Simulation summary

Formula & System & Theory & Remark & Impurity segregation energy from the most stable site in the tungsten bulk (negative if the impurity is bound) [eV] \\
\hline
C interstitial at the asymmetric Σ75 (3 -4 0)/(2 -11 10) grain boundary in bcc W (52.2°) & 135 sites prescreened with a machine-learned potential, this one at rank 2 from the most stable, 0.66 solute atoms per square nanometre & PBEsol & not checked against measurements & -2.77 \\